First-principles data

Task: estimate the PBEsol result for the neutral point defect Zn_{Al} (site 3 of 3) in Al₄ZnAg₃Ba₂ (P-4m2) (supercell of 30 atoms).
Answer: density of states within about 0.4 eV of the Fermi energy 0.579 states/eV per atom

Task: estimate the PBEsol result for the point defect B_{C} in Ti₆C₂O (P4₂/mnm) (B doping level: 12.5%).
Answer: density of states within about 0.4 eV of the Fermi energy 0.592 states/eV per atom

Task: estimate the PBEsol result for Hf2Co2Pt2ZnAl (P-4m2).
Answer: density of states within about 0.4 eV of the Fermi energy 0.602 states/eV per atom, spin polarisation of the electronic states near the Fermi level -10.36 % and largest on-site spin moment 1.002 μ_B

Task: estimate the r2SCAN+SOC result for Mg4RhAu2Ag (R-3m).
Answer: density of states within about 0.4 eV of the Fermi energy 0.319 states/eV per atom

Q: What does PBEsol give for NbHf₃CN₂ (Imm2)?
A: The density of states within about 0.4 eV of the Fermi energy is 0.451 states/eV per atom.

Q: What does LDA give for Ag substituting for In in Ir3InAl2 (P4/mmm) (1 in 4)?
A: The density of states within about 0.4 eV of the Fermi energy is 0.279 states/eV per atom.

Task: estimate the HSE06 result for the neutral point defect Va_{Ta} (site 2 of 2) in TaCa₃O₆ (R-3) (supercell of 40 atoms).
Answer: density of states within about 0.4 eV of the Fermi energy 0.072 states/eV per atom

Task: estimate the optB88-vdW result for InGaP2 (P4/mmm).
Answer: density of states within about 0.4 eV of the Fermi energy 0.523 states/eV per atom and mixing energy relative to InP and GaP in the Fm-3m structure 41.18 meV/atom

Task: estimate the GFN1-xTB (tight binding) result for NbWS4 (P2/m).
Answer: density of states within about 0.4 eV of the Fermi energy 0.701 states/eV per atom

Task: estimate the HSE06 result for La₈Ge₃Se₅ (R-3m).
Answer: density of states within about 0.4 eV of the Fermi energy 0.236 states/eV per atom

Task: estimate the LDA result for Sc₆AsS₅ (C2/m).
Answer: density of states within about 0.4 eV of the Fermi energy 0.514 states/eV per atom

Q: What does r2SCAN+D3(BJ) give for W₃Mo₃TaNb₂ (Cm)?
A: The density of states within about 0.4 eV of the Fermi energy is 0.468 states/eV per atom.

Task: estimate the HSE12s result for Bi₂Pd₃S₂ (C2/m).
Answer: density of states within about 0.4 eV of the Fermi energy 0.234 states/eV per atom

Task: estimate the r2SCAN+SOC result for NbCuIn2 (P4/mmm).
Answer: density of states within about 0.4 eV of the Fermi energy 0.263 states/eV per atom

Q: What does HSE06 give for a neutral Sn vacancy in Sr5Ga2Sn (Fmmm) (32-atom cell)?
A: The density of states within about 0.4 eV of the Fermi energy is 0.700 states/eV per atom.

Q: What does HISS give for the point defect Cu_{Pd} (site 1 of 4) in Pd₇Pt₃ (P-1) (1 of 21 replaced)?
A: The density of states within about 0.4 eV of the Fermi energy is 0.944 states/eV per atom.

Q: What does LDA give for CoLaC (P4₂/mmc)?
A: The density of states within about 0.4 eV of the Fermi energy is 0.752 states/eV per atom.

Task: estimate the rVV10 result for TaSe₂ (Cm).
Answer: density of states within about 0.4 eV of the Fermi energy 0.679 states/eV per atom

Task: estimate the r2SCAN result for Al₄Ni₃Pt (I4/mmm).
Answer: density of states within about 0.4 eV of the Fermi energy 0.412 states/eV per atom

Q: What does LDA give for the point defect As_{S} (site 3 of 4) in VMoW₂S₈ (Imm2) (1 of 16 replaced)?
A: The density of states within about 0.4 eV of the Fermi energy is 0.444 states/eV per atom.

Task: estimate the r2SCAN result for Y2MnPt3Si4 (P-4m2).
Answer: density of states within about 0.4 eV of the Fermi energy 0.482 states/eV per atom

Q: What does HSE06 give for the neutral point defect Va_{N} (site 2 of 2) in Ga₄Zr₈CN₃ (P-3m1) (supercell of 48 atoms)?
A: The density of states within about 0.4 eV of the Fermi energy is 0.325 states/eV per atom.

Q: What does LDA give for the point defect Sn_{Al} (next to 1 C and 3 N) in Al₈C₃N₄ (R-3m) (1 of 24 replaced)?
A: The density of states within about 0.4 eV of the Fermi energy is 0.050 states/eV per atom.

Q: What does r2SCAN give for a neutral In vacancy (next to 8 Hf and 4 In) in Hf5In3 (Cmmm) (32-atom cell)?
A: The density of states within about 0.4 eV of the Fermi energy is 0.767 states/eV per atom.

Q: What does WC give for the point defect S_{As} (site 1 of 2) in In₄NAs₃ (Amm2) (1 of 12 replaced)?
A: The density of states within about 0.4 eV of the Fermi energy is 0.134 states/eV per atom.

Task: estimate the LDA result for güggenite (Cu₂MgO₃).
Answer: density of states within about 0.4 eV of the Fermi energy 0.360 states/eV per atom

Task: estimate the r2SCAN result for the point defect Pt_{Pd} (12-fold site) in Pd₆SrSi₄ (P-6m2) (1 of 18 replaced).
Answer: density of states within about 0.4 eV of the Fermi energy 0.353 states/eV per atom

Task: estimate the r2SCAN+SOC result for the neutral point defect Sc_{Ir} (site 1 of 3) in Ir₄ScSr₂Ge₃ (P-4m2) (supercell of 30 atoms).
Answer: density of states within about 0.4 eV of the Fermi energy 0.475 states/eV per atom

Q: What does r2SCAN give for the neutral point defect Nᵢ in InSc₄C₂S (P-6m2) (supercell of 32 atoms)?
A: The density of states within about 0.4 eV of the Fermi energy is 0.279 states/eV per atom.

Q: What does LDA give for CrMoC₂ (P-3m1)?
A: The density of states within about 0.4 eV of the Fermi energy is 0.502 states/eV per atom.

Q: What does TM give for the neutral point defect Va_{Co} in PtCo₄Ti (F-43m) (supercell of 24 atoms) (remark: doubtful)?
A: The density of states within about 0.4 eV of the Fermi energy is 1.126 states/eV per atom, the spin polarisation of the electronic states near the Fermi level is -57.86 %, the total spin moment ms of the cell is 21.86 μ_B and the largest on-site spin moment is 1.633 μ_B.

Task: estimate the r2SCAN+rVV10 result for the point defect Pd_{Rh} in Ga₅RhSc (P4/mmm) (1 of 4 replaced).
Answer: density of states within about 0.4 eV of the Fermi energy 0.272 states/eV per atom